CaBeSi (space group P63/mmc) / r2SCAN meta-GGA / net magnetic moment μ: 0.00 μB per atom
pyrite-type CdS2 (space group Pa-3) / r2SCAN+rVV10 / net magnetic moment μ: 0.00 μB per atom
NaAg₃Sc₄S₈ (space group R-3m, no. 166) / HSEsol / net magnetic moment μ: 0.00 μB per atom
Cs2CuVTe3S (space group Pbcm) / r2SCAN meta-GGA / net magnetic moment μ: 0.00 μB per atom
Zn2MnO3 (space group Cmc21) / HSE06 hybrid DFT / net magnetic moment μ: 0.00 μB per atom
Ga₄V₂O₁₁ (space group P2₁3, no. 198) / r2SCAN meta-GGA / net magnetic moment μ: 0.00 μB per atom
PtBeGe (space group F-43m, no. 216) / r2SCAN meta-GGA / net magnetic moment μ: 0.00 μB per atom
PrRh₂SbN (space group Cmcm, no. 63) / r2SCAN meta-GGA (remark: 4f moments left out) / net magnetic moment μ: 0.00 μB per atom
KGaTe₂ (space group I4/mcm, no. 140) / r2SCAN meta-GGA / net magnetic moment μ: 0.00 μB per atom
Zr₃GaB (space group Pm-3m, no. 221) / r2SCAN meta-GGA / net magnetic moment μ: 0.00 μB per atom
Na₃Mn₆Ga₂As₆Te₂ (space group P-3m1, no. 164) / r2SCAN meta-GGA / net magnetic moment μ: 0.00 μB per atom
Pt₂InBi (space group P-6m2, no. 187) / r2SCAN+rVV10 / net magnetic moment μ: 0.00 μB per atom
ZnGe₃Si₄As₂ (space group I-4m2, no. 119) / r2SCAN meta-GGA / net magnetic moment μ: 0.00 μB per atom
lithium niobate-type magnesium metagermanate / HSE06 hybrid DFT / net magnetic moment μ: 0.00 μB per atom
SbS (space group P-3m1, no. 164) / rev-vdW-DF2 / net magnetic moment μ: 0.00 μB per atom
BaSbTe₃ (space group P2₁2₁2₁, no. 19) / r2SCAN meta-GGA / net magnetic moment μ: 0.00 μB per atom